Relaxed structures from a DFT study of Ti on Si's site at the threading edge (a-type) dislocation in SiC (P63mc)

They can include metastable forms and reference structures, such as a clean host or a free molecule. Learned potentials proposed many of the starting structures, and made any amorphous part.

The defect in the perfect supercell (C240Si239Ti, charge -1, net moment 1 μB), relaxed in r2SCAN:
480
Lattice="15.3883 -15.992 0 15.3883 15.992 0 0 0 10.0766" pbc="T T T"
Si 6.156 -5.331 -0.001
Si 24.621 -5.331 -0.001
Si 6.168 0.001 -0.001
Si 24.609 0.001 -0.001
Si 12.31 5.328 -0.001
Si 15.388 5.328 -0.001
Si 18.467 5.328 -0.001
Si 10.768 7.988 0
Si 13.848 7.99 0
Si 16.929 7.99 0
Si 20.009 7.988 0
Si 12.3 10.642 0.002
Si 18.476 10.642 0.002
Si 15.388 10.651 -0.001
Si 13.839 13.289 0.002
Si 16.937 13.289 0.002
C 13.849 -13.322 1.889
C 16.928 -13.322 1.889
C 12.309 -10.653 1.887
C 15.388 -10.655 1.883
C 18.467 -10.653 1.887
C 7.695 -7.996 1.888
C 10.771 -7.991 1.887
C 13.85 -7.991 1.886
C 16.927 -7.991 1.886
C 20.005 -7.991 1.887
C 6.158 -5.332 1.888
C 9.234 -5.329 1.888
C 12.311 -5.328 1.887
C 15.388 -5.327 1.887
C 18.466 -5.328 1.887
C 21.543 -5.329 1.888
C 24.619 -5.332 1.888
C 4.619 -2.667 1.887
C 7.696 -2.665 1.888
C 10.773 -2.664 1.888
C 13.85 -2.663 1.887
C 16.927 -2.663 1.887
C 20.004 -2.664 1.887
C 23.081 -2.665 1.888
C 26.158 -2.668 1.887
C 3.082 0.001 1.889
C 6.161 -0.001 1.888
C 9.236 0 1.888
C 12.312 0 1.888
C 15.388 0.001 1.888
C 18.465 0.001 1.888
C 21.541 0 1.888
C 24.616 -0.001 1.888
C 27.695 0.001 1.889
C 4.617 2.668 1.886
C 7.695 2.665 1.887
C 10.772 2.665 1.888
C 13.85 2.665 1.888
C 16.927 2.665 1.888
C 20.005 2.665 1.888
C 23.082 2.665 1.887
C 26.16 2.667 1.886
C 6.155 5.332 1.887
C 9.232 5.329 1.888
C 12.31 5.329 1.888
C 15.388 5.329 1.888
C 18.467 5.328 1.888
C 21.545 5.329 1.888
C 24.622 5.332 1.887
C 7.693 7.996 1.888
C 10.769 7.992 1.889
C 13.848 7.992 1.889
C 16.928 7.992 1.889
C 20.008 7.992 1.889
C 12.305 10.653 1.89
C 15.388 10.656 1.889
C 18.471 10.653 1.89
C 13.845 13.319 1.894
C 16.932 13.319 1.894
C 15.388 15.981 1.97
Si 15.388 -14.238 2.516
Si 13.851 -11.55 2.515
Si 16.926 -11.55 2.515
Si 9.235 -8.884 2.518
Si 12.311 -8.882 2.518
Si 15.388 -8.883 2.516
Si 18.466 -8.882 2.518
Si 21.542 -8.884 2.518
Si 7.695 -6.219 2.519
Si 10.772 -6.217 2.518
Si 13.85 -6.217 2.518
Si 16.927 -6.217 2.518
Si 20.005 -6.217 2.518
Si 23.082 -6.219 2.519
Si 6.154 -3.553 2.518
Si 9.233 -3.553 2.519
Si 12.311 -3.552 2.518
Si 15.388 -3.552 2.518
Si 18.466 -3.552 2.518
Si 21.544 -3.553 2.519
Si 24.622 -3.553 2.518
Si 1.527 -0.88 2.523
Si 4.615 -0.887 2.516
Si 7.694 -0.888 2.519
Si 10.772 -0.888 2.519
Si 13.85 -0.887 2.519
Si 16.927 -0.887 2.519
Si 20.005 -0.888 2.519
Si 23.082 -0.888 2.519
Si 26.162 -0.887 2.516
Si 29.249 -0.88 2.523
Si 3.073 1.776 2.516
Si 6.152 1.776 2.517
Si 9.232 1.777 2.518
Si 12.31 1.777 2.519
Si 15.388 1.777 2.519
Si 18.467 1.777 2.519
Si 21.545 1.777 2.518
Si 24.625 1.776 2.517
Si 27.704 1.776 2.516
Si 4.614 4.442 2.517
Si 7.692 4.441 2.518
Si 10.77 4.441 2.519
Si 13.849 4.442 2.519
Si 16.928 4.442 2.519
Si 20.006 4.441 2.519
Si 23.085 4.441 2.518
Si 26.163 4.442 2.517
Si 9.231 7.106 2.519
Si 12.309 7.106 2.519
Si 15.388 7.107 2.519
Si 18.467 7.106 2.519
Si 21.546 7.106 2.519
Si 10.77 9.77 2.521
Si 13.849 9.772 2.52
Si 16.928 9.772 2.52
Si 20.007 9.77 2.521
Si 12.31 12.436 2.52
Si 15.388 12.439 2.52
Si 18.466 12.436 2.52
C 15.388 -14.21 4.426
C 13.849 -11.541 4.407
C 16.927 -11.541 4.407
C 9.235 -8.884 4.413
C 12.311 -8.879 4.412
C 15.388 -8.879 4.411
C 18.466 -8.879 4.412
C 21.542 -8.884 4.413
C 7.697 -6.22 4.413
C 10.773 -6.216 4.413
C 13.85 -6.215 4.412
C 16.927 -6.215 4.412
C 20.004 -6.216 4.413
C 23.08 -6.22 4.413
C 6.159 -3.556 4.413
C 9.235 -3.553 4.413
C 12.312 -3.551 4.413
C 15.388 -3.551 4.413
C 18.465 -3.551 4.413
C 21.542 -3.553 4.413
C 24.618 -3.556 4.413
C 1.549 -0.899 4.433
C 4.623 -0.892 4.41
C 7.698 -0.889 4.413
C 10.774 -0.888 4.413
C 13.85 -0.887 4.413
C 16.927 -0.887 4.413
C 20.003 -0.888 4.413
C 23.079 -0.889 4.413
C 26.154 -0.892 4.41
C 29.228 -0.899 4.433
C 3.077 1.776 4.412
C 6.155 1.777 4.413
C 9.233 1.777 4.413
C 12.311 1.777 4.413
C 15.388 1.777 4.413
C 18.466 1.777 4.413
C 21.544 1.777 4.413
C 24.622 1.776 4.413
C 27.7 1.776 4.412
C 4.615 4.443 4.413
C 7.692 4.441 4.413
C 10.771 4.441 4.414
C 13.849 4.441 4.414
C 16.928 4.441 4.414
C 20.006 4.441 4.414
C 23.084 4.441 4.413
C 26.162 4.443 4.412
C 9.23 7.105 4.414
C 12.309 7.106 4.414
C 15.388 7.106 4.414
C 18.468 7.106 4.414
C 21.547 7.105 4.414
C 10.768 9.768 4.415
C 13.848 9.77 4.415
C 16.928 9.77 4.415
C 20.009 9.768 4.415
C 12.303 12.43 4.412
C 15.388 12.435 4.416
C 18.474 12.43 4.412
Si 13.852 -13.321 5.033
Si 16.925 -13.321 5.033
Si 12.313 -10.659 5.035
Si 15.388 -10.659 5.035
Si 18.464 -10.659 5.035
Si 7.697 -7.997 5.037
Si 10.773 -7.994 5.037
Si 13.85 -7.994 5.036
Si 16.927 -7.993 5.036
Si 20.004 -7.994 5.037
Si 6.157 -5.331 5.038
Si 9.234 -5.33 5.037
Si 12.311 -5.329 5.037
Si 15.388 -5.329 5.036
Si 18.466 -5.329 5.037
Si 21.543 -5.33 5.037
Si 24.62 -5.331 5.038
Si 4.617 -2.667 5.037
Si 7.694 -2.665 5.037
Si 10.772 -2.664 5.037
Si 13.85 -2.664 5.037
Si 16.927 -2.664 5.037
Si 20.005 -2.664 5.037
Si 23.082 -2.665 5.037
Si 26.159 -2.667 5.037
Si 3.081 -0.006 5.037
Si 6.155 -0.002 5.036
Si 9.233 0 5.037
Si 12.311 0.001 5.037
Si 15.388 0.001 5.037
Si 18.466 0.001 5.037
Si 21.544 0 5.037
Si 24.622 -0.002 5.036
Si 27.696 -0.006 5.037
Si 4.611 2.663 5.038
Si 7.691 2.664 5.037
Si 10.77 2.665 5.037
Si 13.849 2.666 5.037
Si 16.928 2.666 5.037
Si 20.007 2.665 5.037
Si 23.086 2.664 5.037
Si 26.166 2.663 5.038
Si 6.152 5.33 5.037
Si 9.23 5.329 5.037
Si 12.309 5.33 5.038
Si 15.388 5.331 5.038
Si 18.468 5.33 5.038
Si 21.547 5.329 5.037
Si 24.625 5.33 5.037
Si 7.692 7.995 5.037
Si 10.769 7.994 5.038
Si 13.849 7.996 5.038
Si 16.928 7.996 5.038
Si 20.008 7.994 5.038
Si 12.308 10.659 5.038
Si 15.388 10.663 5.04
Si 18.469 10.659 5.038
Si 13.843 13.322 5.038
Si 16.934 13.322 5.039
Si 15.388 15.988 5.053
C 13.846 -13.307 6.911
C 16.931 -13.307 6.911
C 12.308 -10.652 6.923
C 15.388 -10.654 6.923
C 18.468 -10.652 6.923
C 7.695 -7.996 6.926
C 10.771 -7.991 6.925
C 13.849 -7.99 6.924
C 16.927 -7.99 6.924
C 20.006 -7.991 6.925
C 6.158 -5.332 6.926
C 9.233 -5.329 6.926
C 12.311 -5.327 6.925
C 15.388 -5.327 6.925
C 18.466 -5.327 6.925
C 21.543 -5.329 6.926
C 24.619 -5.332 6.926
C 4.619 -2.668 6.926
C 7.696 -2.665 6.926
C 10.773 -2.664 6.926
C 13.85 -2.663 6.926
C 16.927 -2.663 6.926
C 20.004 -2.664 6.926
C 23.081 -2.665 6.926
C 26.158 -2.668 6.926
C 3.092 -0.004 6.916
C 6.161 -0.001 6.924
C 9.236 0 6.925
C 12.312 0 6.926
C 15.388 0.001 6.926
C 18.465 0 6.926
C 21.541 0 6.925
C 24.616 -0.001 6.924
C 27.685 -0.004 6.916
C 4.617 2.667 6.927
C 7.695 2.665 6.926
C 10.772 2.665 6.926
C 13.85 2.665 6.926
C 16.927 2.665 6.926
C 20.005 2.665 6.926
C 23.082 2.665 6.926
C 26.16 2.667 6.927
C 6.155 5.332 6.926
C 9.232 5.329 6.926
C 12.31 5.328 6.926
C 15.388 5.328 6.926
C 18.467 5.328 6.926
C 21.545 5.329 6.926
C 24.622 5.332 6.925
C 7.693 7.996 6.926
C 10.769 7.991 6.926
C 13.848 7.992 6.927
C 16.928 7.992 6.927
C 20.008 7.991 6.926
C 12.306 10.653 6.926
C 15.388 10.656 6.931
C 18.471 10.653 6.926
C 13.84 13.311 6.919
C 16.937 13.311 6.919
C 0 0.001 6.973
Si 12.311 -12.429 7.559
Si 15.388 -12.436 7.554
Si 18.466 -12.429 7.559
Si 10.772 -9.768 7.556
Si 13.85 -9.77 7.555
Si 16.927 -9.769 7.555
Si 20.005 -9.768 7.556
Si 9.233 -7.105 7.557
Si 12.311 -7.105 7.556
Si 15.388 -7.105 7.556
Si 18.466 -7.105 7.556
Si 21.544 -7.105 7.557
Si 4.617 -4.443 7.558
Si 7.694 -4.441 7.557
Si 10.772 -4.441 7.556
Si 13.85 -4.44 7.556
Si 16.927 -4.44 7.556
Si 20.005 -4.441 7.556
Si 23.083 -4.441 7.557
Si 26.16 -4.443 7.558
Si 3.074 -1.776 7.557
Si 6.154 -1.777 7.557
Si 9.233 -1.776 7.557
Si 12.311 -1.776 7.557
Si 15.388 -1.776 7.557
Si 18.466 -1.776 7.557
Si 21.544 -1.776 7.557
Si 24.622 -1.777 7.557
Si 27.703 -1.776 7.557
Si 1.573 0.912 7.557
Si 4.62 0.887 7.561
Si 7.695 0.888 7.557
Si 10.772 0.888 7.557
Si 13.85 0.888 7.557
Si 16.927 0.888 7.557
Si 20.004 0.888 7.557
Si 23.081 0.887 7.557
Si 26.157 0.887 7.561
Si 29.204 0.912 7.557
Si 6.153 3.554 7.557
Si 9.231 3.553 7.557
Si 12.31 3.553 7.557
Si 15.388 3.553 7.557
Si 18.467 3.553 7.557
Si 21.546 3.552 7.557
Si 24.623 3.554 7.557
Si 7.693 6.219 7.557
Si 10.77 6.216 7.557
Si 13.849 6.217 7.558
Si 16.928 6.217 7.558
Si 20.007 6.216 7.557
Si 23.084 6.219 7.557
Si 9.232 8.884 7.557
Si 12.308 8.88 7.558
Si 15.388 8.882 7.559
Si 18.469 8.88 7.558
Si 21.545 8.884 7.557
Si 13.845 11.542 7.563
Si 16.932 11.542 7.563
Si 15.389 14.175 7.557
C 15.388 -12.43 9.449
C 13.848 -9.763 9.45
C 16.929 -9.763 9.45
C 1.689 0.991 9.393
C 29.088 0.99 9.393
C 15.388 14.002 9.397
C 12.291 -12.399 9.452
C 18.485 -12.399 9.452
C 10.763 -9.757 9.45
C 20.013 -9.757 9.451
C 9.23 -7.102 9.451
C 12.31 -7.102 9.451
C 15.388 -7.101 9.45
C 18.467 -7.102 9.451
C 21.546 -7.102 9.451
C 4.62 -4.446 9.453
C 7.695 -4.441 9.452
C 10.772 -4.44 9.451
C 13.85 -4.439 9.451
C 16.927 -4.439 9.451
C 20.005 -4.44 9.451
C 23.081 -4.441 9.452
C 26.157 -4.446 9.453
C 3.077 -1.777 9.452
C 6.159 -1.778 9.452
C 9.235 -1.777 9.452
C 12.312 -1.776 9.451
C 15.388 -1.776 9.451
C 18.465 -1.776 9.451
C 21.542 -1.777 9.452
C 24.618 -1.778 9.452
C 27.7 -1.777 9.452
C 4.65 0.888 9.454
C 7.707 0.889 9.451
C 10.777 0.888 9.451
C 13.851 0.888 9.451
C 16.926 0.888 9.451
C 20 0.888 9.451
C 23.07 0.889 9.451
C 26.127 0.888 9.454
C 6.161 3.558 9.451
C 9.235 3.552 9.452
C 12.311 3.551 9.452
C 15.388 3.551 9.452
C 18.465 3.551 9.452
C 21.542 3.552 9.451
C 24.616 3.558 9.451
C 7.696 6.221 9.451
C 10.77 6.213 9.452
C 13.849 6.213 9.452
C 16.928 6.213 9.452
C 20.007 6.213 9.452
C 23.081 6.221 9.451
C 9.232 8.883 9.452
C 12.303 8.867 9.453
C 15.388 8.872 9.453
C 18.474 8.867 9.453
C 21.545 8.883 9.452
C 13.828 11.508 9.457
C 16.949 11.508 9.457
Ti 15.389 15.941 9.929
Si 13.826 -13.308 10.072
Si 16.951 -13.307 10.072
Si 15.388 -10.659 10.071
Si 12.302 -10.643 10.074
Si 18.475 -10.643 10.074
Si 7.694 -7.995 10.075
Si 10.768 -7.988 10.075
Si 13.85 -7.992 10.074
Si 16.927 -7.992 10.074
Si 20.008 -7.988 10.075
Si 9.232 -5.328 10.075
Si 12.31 -5.328 10.075
Si 15.388 -5.328 10.075
Si 18.466 -5.328 10.075
Si 21.545 -5.328 10.075
Si 4.614 -2.664 10.074
Si 7.693 -2.664 10.075
Si 10.772 -2.664 10.075
Si 13.849 -2.664 10.075
Si 16.927 -2.664 10.075
Si 20.005 -2.664 10.075
Si 23.083 -2.664 10.075
Si 26.163 -2.664 10.074
Si 3.089 0.018 10.074
Si 9.238 0 10.075
Si 12.312 0 10.075
Si 15.388 0 10.075
Si 18.465 0 10.075
Si 21.539 0 10.075
Si 27.688 0.018 10.074
Si 4.618 2.669 10.072
Si 7.695 2.665 10.075
Si 10.772 2.664 10.075
Si 13.85 2.664 10.075
Si 16.927 2.664 10.075
Si 20.005 2.665 10.075
Si 23.082 2.665 10.075
Si 26.159 2.669 10.072
Si 6.156 5.333 10.074
Si 9.232 5.328 10.075
Si 21.545 5.328 10.075
Si 24.621 5.333 10.074
Si 7.694 7.997 10.075

The defect in the perfect supercell (C240Si239Ti, charge -1, net moment 1 μB), relaxed in r2SCAN:
480
Lattice="15.3883 -15.992 0 15.3883 15.992 0 0 0 10.0766" pbc="T T T"
Si 16.917 -13.328 0.021
Si 3.068 -0.002 0.017
Si 24.619 0 -0.001
Si 30.767 -0.001 0.029
Si 26.161 2.664 -0.001
Si 12.309 10.658 -0.001
Si 15.387 10.661 -0.001
C 13.849 -13.327 1.888
C 16.928 -13.308 1.911
C 12.311 -10.661 1.888
C 15.386 -10.655 1.883
C 18.47 -10.653 1.883
C 7.696 -7.998 1.887
C 10.773 -7.996 1.887
C 13.849 -7.993 1.886
C 16.928 -7.992 1.886
C 20.006 -7.991 1.887
C 6.158 -5.334 1.886
C 9.234 -5.332 1.886
C 12.311 -5.329 1.886
C 15.388 -5.328 1.886
C 18.466 -5.328 1.886
C 21.544 -5.329 1.887
C 24.619 -5.332 1.887
C 4.62 -2.672 1.881
C 7.697 -2.667 1.885
C 10.774 -2.665 1.886
C 13.85 -2.664 1.886
C 16.927 -2.664 1.886
C 20.004 -2.664 1.887
C 23.08 -2.665 1.887
C 26.156 -2.668 1.888
C 3.092 -0.009 1.909
C 6.163 0 1.881
C 9.237 0 1.886
C 12.313 0 1.886
C 15.389 0.001 1.887
C 18.465 0.001 1.887
C 21.541 0 1.887
C 24.617 -0.001 1.888
C 27.691 -0.003 1.887
C 30.759 -0.011 1.915
C 4.617 2.666 1.885
C 7.695 2.665 1.887
C 10.773 2.665 1.887
C 13.85 2.665 1.887
C 16.927 2.666 1.887
C 20.004 2.666 1.887
C 23.082 2.665 1.888
C 26.16 2.664 1.889
C 6.156 5.332 1.887
C 9.233 5.33 1.887
C 12.311 5.33 1.887
C 15.388 5.33 1.887
C 18.466 5.33 1.887
C 21.544 5.33 1.887
C 24.622 5.33 1.888
C 7.694 7.996 1.887
C 10.77 7.994 1.888
C 13.849 7.994 1.888
C 16.927 7.995 1.888
C 20.005 7.995 1.887
C 12.307 10.657 1.888
C 15.387 10.659 1.888
C 18.466 10.66 1.887
C 13.843 13.319 1.887
C 16.926 13.325 1.887
Si 15.39 -14.217 2.528
Si 13.853 -11.552 2.519
Si 16.93 -11.537 2.522
Si 9.235 -8.886 2.518
Si 12.312 -8.886 2.518
Si 15.388 -8.883 2.517
Si 18.468 -8.882 2.517
Si 21.543 -8.885 2.518
Si 7.695 -6.221 2.517
Si 10.773 -6.22 2.517
Si 13.85 -6.218 2.517
Si 16.927 -6.218 2.517
Si 20.005 -6.217 2.518
Si 23.082 -6.22 2.518
Si 6.156 -3.556 2.516
Si 9.234 -3.554 2.517
Si 12.311 -3.553 2.517
Si 15.389 -3.553 2.517
Si 18.466 -3.553 2.518
Si 21.543 -3.553 2.518
Si 24.62 -3.555 2.519
Si 1.537 -0.888 2.527
Si 4.628 -0.895 2.517
Si 7.696 -0.888 2.516
Si 10.773 -0.888 2.517
Si 13.85 -0.888 2.517
Si 16.927 -0.888 2.518
Si 20.004 -0.888 2.518
Si 23.081 -0.888 2.519
Si 26.157 -0.89 2.52
Si 29.227 -0.896 2.528
Si 3.077 1.778 2.526
Si 6.153 1.776 2.517
Si 9.232 1.777 2.518
Si 12.311 1.777 2.518
Si 15.388 1.777 2.518
Si 18.466 1.777 2.518
Si 21.544 1.777 2.518
Si 24.623 1.776 2.519
Si 27.702 1.774 2.521
Si 4.614 4.441 2.518
Si 7.692 4.441 2.518
Si 10.771 4.442 2.518
Si 13.849 4.442 2.518
Si 16.927 4.443 2.518
Si 20.005 4.443 2.518
Si 23.084 4.442 2.518
Si 26.163 4.44 2.519
Si 9.231 7.106 2.518
Si 12.31 7.107 2.519
Si 15.388 7.108 2.518
Si 18.466 7.108 2.518
Si 21.544 7.107 2.518
Si 10.77 9.771 2.519
Si 13.849 9.773 2.519
Si 16.927 9.774 2.519
Si 20.005 9.774 2.518
Si 12.308 12.435 2.52
Si 15.387 12.44 2.52
Si 18.465 12.441 2.518
C 15.388 -14.215 4.42
C 13.852 -11.549 4.414
C 16.93 -11.524 4.4
C 9.235 -8.886 4.413
C 12.312 -8.884 4.413
C 15.388 -8.876 4.411
C 18.469 -8.874 4.411
C 21.543 -8.883 4.413
C 7.698 -6.223 4.412
C 10.774 -6.22 4.412
C 13.85 -6.215 4.412
C 16.928 -6.214 4.412
C 20.006 -6.214 4.412
C 23.08 -6.219 4.413
C 6.162 -3.56 4.41
C 9.237 -3.556 4.411
C 12.313 -3.553 4.412
C 15.389 -3.551 4.412
C 18.466 -3.551 4.412
C 21.542 -3.552 4.412
C 24.616 -3.556 4.413
C 1.538 -0.89 4.419
C 4.642 -0.902 4.395
C 7.704 -0.891 4.41
C 10.777 -0.889 4.411
C 13.852 -0.888 4.412
C 16.927 -0.887 4.412
C 20.003 -0.887 4.413
C 23.078 -0.889 4.413
C 26.152 -0.892 4.414
C 29.219 -0.902 4.409
C 3.079 1.778 4.416
C 6.157 1.775 4.412
C 9.235 1.776 4.412
C 12.312 1.777 4.412
C 15.389 1.778 4.413
C 18.466 1.778 4.413
C 21.543 1.777 4.413
C 24.62 1.776 4.414
C 27.698 1.774 4.416
C 4.617 4.444 4.413
C 7.694 4.442 4.412
C 10.772 4.442 4.413
C 13.85 4.442 4.413
C 16.927 4.442 4.413
C 20.005 4.442 4.413
C 23.083 4.442 4.413
C 26.161 4.441 4.414
C 9.231 7.106 4.413
C 12.31 7.106 4.413
C 15.388 7.107 4.413
C 18.466 7.107 4.413
C 21.545 7.107 4.413
C 10.768 9.769 4.413
C 13.847 9.771 4.414
C 16.927 9.772 4.413
C 20.006 9.771 4.413
C 12.303 12.431 4.414
C 15.385 12.437 4.415
C 18.467 12.438 4.413
Si 13.854 -13.331 5.044
Si 16.925 -13.305 5.038
Si 12.315 -10.663 5.038
Si 15.391 -10.655 5.039
Si 18.467 -10.653 5.039
Si 7.697 -7.998 5.036
Si 10.774 -7.997 5.036
Si 13.85 -7.993 5.036
Si 16.928 -7.992 5.035
Si 20.006 -7.991 5.037
Si 6.159 -5.334 5.036
Si 9.235 -5.332 5.035
Si 12.312 -5.33 5.036
Si 15.389 -5.329 5.036
Si 18.466 -5.328 5.036
Si 21.543 -5.329 5.037
Si 24.619 -5.332 5.037
Si 4.623 -2.669 5.036
Si 7.697 -2.667 5.034
Si 10.774 -2.665 5.035
Si 13.85 -2.665 5.036
Si 16.927 -2.664 5.036
Si 20.004 -2.664 5.036
Si 23.081 -2.665 5.037
Si 26.156 -2.668 5.038
Si 3.1 -0.013 5.026
Si 6.163 -0.004 5.036
Si 9.237 -0.001 5.036
Si 12.313 0 5.036
Si 15.389 0.001 5.036
Si 18.466 0.001 5.036
Si 21.542 0 5.037
Si 24.618 -0.001 5.038
Si 27.694 -0.005 5.043
Si 30.76 -0.008 5.048
Si 4.612 2.664 5.041
Si 7.692 2.664 5.037
Si 10.771 2.665 5.037
Si 13.85 2.666 5.036
Si 16.927 2.666 5.037
Si 20.005 2.666 5.037
Si 23.084 2.665 5.037
Si 26.163 2.662 5.039
Si 6.153 5.33 5.037
Si 9.231 5.329 5.037
Si 12.31 5.33 5.037
Si 15.388 5.331 5.037
Si 18.466 5.331 5.037
Si 21.545 5.33 5.037
Si 24.625 5.329 5.037
Si 7.692 7.995 5.037
Si 10.769 7.994 5.037
Si 13.848 7.996 5.037
Si 16.927 7.997 5.037
Si 20.006 7.996 5.037
Si 12.306 10.657 5.038
Si 15.387 10.663 5.039
Si 18.466 10.664 5.037
Si 13.842 13.322 5.043
Si 16.925 13.331 5.043
C 13.849 -13.327 6.929
C 16.935 -13.189 6.88
C 12.309 -10.659 6.926
C 15.377 -10.636 6.927
C 18.485 -10.628 6.926
C 7.697 -8 6.925
C 10.772 -7.996 6.925
C 13.846 -7.986 6.925
C 16.928 -7.987 6.924
C 20.012 -7.982 6.925
C 6.162 -5.341 6.924
C 9.236 -5.333 6.924
C 12.31 -5.327 6.925
C 15.389 -5.327 6.925
C 18.467 -5.326 6.925
C 21.545 -5.326 6.925
C 24.618 -5.333 6.926
C 4.633 -2.691 6.924
C 7.702 -2.669 6.923
C 10.775 -2.665 6.924
C 13.851 -2.664 6.925
C 16.927 -2.663 6.925
C 20.004 -2.663 6.925
C 23.079 -2.665 6.926
C 26.151 -2.671 6.926
C 3.21 -0.071 6.868
C 30.66 -0.071 6.895
C 6.191 -0.001 6.924
C 9.247 0 6.924
C 12.316 0 6.925
C 15.39 0.001 6.925
C 18.465 0.001 6.925
C 21.538 0.001 6.926
C 24.608 0 6.926
C 27.666 -0.004 6.93
C 4.621 2.669 6.928
C 7.699 2.667 6.925
C 10.775 2.665 6.925
C 13.851 2.665 6.925
C 16.927 2.666 6.925
C 20.004 2.666 6.926
C 23.08 2.666 6.926
C 26.157 2.665 6.927
C 6.16 5.334 6.926
C 9.234 5.33 6.925
C 12.311 5.329 6.926
C 15.389 5.329 6.926
C 18.466 5.33 6.926
C 21.544 5.33 6.926
C 24.621 5.33 6.926
C 7.695 7.997 6.926
C 10.769 7.991 6.926
C 13.849 7.992 6.926
C 16.927 7.993 6.926
C 20.006 7.993 6.925
C 12.302 10.647 6.926
C 15.386 10.656 6.927
C 18.466 10.656 6.926
C 13.829 13.295 6.93
C 16.927 13.322 6.929
Si 15.396 -12.423 7.546
Si 3.096 -1.785 7.547
Si 4.64 0.877 7.549
Si 29.223 0.874 7.549
Si 12.315 -12.441 7.557
Si 18.465 -12.411 7.551
Si 10.773 -9.774 7.556
Si 13.847 -9.763 7.556
Si 16.929 -9.767 7.554
Si 20.012 -9.758 7.556
Si 9.234 -7.109 7.556
Si 12.31 -7.104 7.556
Si 15.388 -7.105 7.555
Si 18.468 -7.104 7.555
Si 21.547 -7.102 7.556
Si 4.623 -4.453 7.555
Si 7.696 -4.445 7.555
Si 10.772 -4.441 7.555
Si 13.85 -4.441 7.555
Si 16.928 -4.441 7.555
Si 20.005 -4.44 7.556
Si 23.082 -4.441 7.556
Si 26.158 -4.446 7.556
Si 6.161 -1.779 7.552
Si 9.236 -1.777 7.554
Si 12.312 -1.776 7.555
Si 15.389 -1.776 7.556
Si 18.466 -1.776 7.556
Si 21.542 -1.776 7.556
Si 24.618 -1.777 7.556
Si 27.692 -1.782 7.557
Ti 1.565 0.88 7.587
Si 7.708 0.888 7.555
Si 10.778 0.888 7.556
Si 13.852 0.889 7.556
Si 16.927 0.889 7.556
Si 20.003 0.889 7.556
Si 23.077 0.888 7.557
Si 26.147 0.886 7.559
Si 6.154 3.554 7.556
Si 9.233 3.553 7.556
Si 12.311 3.553 7.556
Si 15.389 3.554 7.556
Si 18.466 3.554 7.556
Si 21.544 3.554 7.557
Si 24.623 3.552 7.557
Si 7.695 6.219 7.556
Si 10.77 6.216 7.556
Si 13.849 6.218 7.557
Si 16.927 6.219 7.556
Si 20.005 6.219 7.556
Si 23.084 6.217 7.556
Si 9.232 8.883 7.556
Si 12.307 8.878 7.557
Si 15.387 8.883 7.557
Si 18.466 8.884 7.556
Si 21.547 8.88 7.556
Si 13.839 11.536 7.558
Si 16.926 11.551 7.557
Si 15.365 14.203 7.552
C 15.386 -12.433 9.45
C 16.928 -9.769 9.45
C 4.618 -4.448 9.45
C 7.695 -4.444 9.45
C 3.078 -1.779 9.449
C 6.157 -1.778 9.448
C 9.235 -1.777 9.45
C 7.699 0.889 9.449
C 12.308 -12.438 9.453
C 18.463 -12.434 9.454
C 10.771 -9.773 9.451
C 13.846 -9.768 9.451
C 20.009 -9.767 9.45
C 9.233 -7.108 9.451
C 12.31 -7.105 9.45
C 15.388 -7.105 9.45
C 18.467 -7.105 9.45
C 21.546 -7.104 9.451
C 10.772 -4.441 9.45
C 13.85 -4.441 9.45
C 16.927 -4.441 9.45
C 20.005 -4.44 9.451
C 23.082 -4.441 9.451
C 26.158 -4.445 9.452
C 12.312 -1.776 9.45
C 15.389 -1.776 9.45
C 18.465 -1.776 9.451
C 21.542 -1.776 9.451
C 24.619 -1.777 9.452
C 27.694 -1.781 9.453
C 4.616 0.886 9.451
C 10.775 0.889 9.45
C 13.851 0.889 9.451
C 16.927 0.889 9.451
C 20.003 0.889 9.451
C 23.078 0.889 9.452
C 26.152 0.888 9.453
C 29.228 0.884 9.454
C 6.157 3.555 9.451
C 9.235 3.554 9.451
C 12.312 3.553 9.451
C 15.389 3.553 9.451
C 18.466 3.554 9.451
C 21.543 3.554 9.451
C 24.62 3.554 9.452
C 7.696 6.22 9.451
C 10.772 6.217 9.451
C 13.85 6.217 9.451
C 16.927 6.218 9.451
C 20.005 6.218 9.451
C 23.082 6.218 9.451
C 9.233 8.884 9.451
C 12.309 8.88 9.452
C 15.388 8.881 9.452
C 18.466 8.882 9.451
C 21.545 8.881 9.451
C 13.845 11.541 9.453
C 16.926 11.546 9.452
C 15.38 14.21 9.456
C 1.523 0.887 9.613
Si 13.853 -13.331 10.072
Si 12.312 -10.663 10.075
Si 15.388 -10.662 10.071
Si 18.468 -10.661 10.073
Si 7.695 -7.997 10.075
Si 10.772 -7.997 10.074
Si 13.849 -7.996 10.074
Si 16.928 -7.996 10.073
Si 20.006 -7.995 10.074
Si 6.155 -5.332 10.074
Si 9.233 -5.331 10.074
Si 12.31 -5.33 10.074
Si 15.388 -5.331 10.074
Si 18.467 -5.33 10.074
Si 21.545 -5.33 10.075
Si 24.621 -5.331 10.075
Si 4.614 -2.666 10.07
Si 7.693 -2.665 10.073
Si 10.771 -2.665 10.074
Si 13.85 -2.665 10.074
Si 16.927 -2.665 10.074
Si 20.005 -2.665 10.075
Si 23.082 -2.665 10.075
Si 26.16 -2.666 10.075
Si 6.154 0.002 10.071
Si 9.233 0.001 10.074
Si 12.311 0 10.074
Si 15.389 0 10.074
Si 18.466 0 10.075
Si 21.543 0.001 10.075
Si 27.696 -0.001 10.074
Si 4.611 2.664 10.071
Si 7.693 2.665 10.074
Si 10.772 2.665 10.074
Si 13.85 2.665 10.075
Si 16.927 2.666 10.075
Si 20.005 2.666 10.075
Si 23.083 2.665 10.075
Si 6.155 5.33 10.074
Si 9.232 5.33 10.075
Si 12.31 5.33 10.075
Si 15.388 5.331 10.075
Si 18.466 5.331 10.075
Si 21.544 5.33 10.075
Si 24.622 5.33 10.075
Si 7.694 7.996 10.075
Si 10.771 7.994 10.075
Si 13.849 7.995 10.075
Si 16.927 7.996 10.075
Si 20.005 7.996 10.075
Si 18.465 10.662 10.074
Si 13.847 13.323 10.075
Si 16.924 13.331 10.072
